DFT results

crystal	system	theory	remark	relative site energy versus the average O site (q = +1) [eV]
interstitial H in amorphous In-Ti oxide (In:Ti = 5:1)	mean over O sites bonded to 1 In + 2 Ti	DFT (r2SCAN)	a learned potential made the glass; not checked against measurements	0.19